DFT results

InGaZnO$_{4}$ (amorphous), reaction Zn-O + CH3OH → Zn-OCH3 + H-O of one molecule with one Zn-O bond, at one 1.97 Å bond picked for a low transition state, with the attacked Zn bonded to 4 O, and the leaving O to 2 Zn and 2 In at angles of 84°, 113° and 166° to the bond, at the transition state
functional: r2SCAN+rVV10
remark: a learned potential made the glass; other bonds change too; the highest of 2 saddles; a higher saddle may lie on the way
Zn(attacked)–O(leaving) distance: 2.11 Å
distance between the attacked Zn and the O of the molecule: 2.30 Å
O(molecule)–H(transferred) distance: 1.00 Å
interatomic distance between the departing O and the migrating H: 1.79 Å